Crystal & Symmetry & Case & Method & Remark & ²⁷Al isotropic hyperfine coupling constant [MHz] & ²⁷Al anisotropic hyperfine constant b (A∥ = a + 2b) [MHz] \\
\hline
θ-Al2O3 & C2/m & vacancy of Al next to a vacancy of O, charge -2, spin 1/2, on the Al site with 4 O at a mean 1.77 Å and the O site with 3 Al at a mean 1.83 Å, about Cs symmetry, nucleus: Al with 6 O at 1.81 to 2.08 Å, part of the defect, 7.49 Å from the atom with the most spin & HSE06 & the isotropic part lacks core polarization & 0.36 & 0.05 \\
2H-aluminium nitride & - & P substituting for Al, charge -1, spin 1/2, about Cs symmetry, nucleus: Al with 4 N at 1.87 to 1.94 Å, 3.09 Å from the atom with the most spin, mean of 2 alike & r2SCAN on HSE06 geometries & this charge is never the stable one; the isotropic part lacks core polarization & 7.29 & 0.73 \\